DFT results

Crystal & Case & Theory & Remark & E_seg,min (bulk interstitial reference in TaN, negative = bound) [eV] \\
\hline
H in an interstitial site at the (10-12) twin boundary of WC-structured TaN & A = 0.69 nm² per solute & DFT-PBEsol & not checked against measurements & -1.33 \\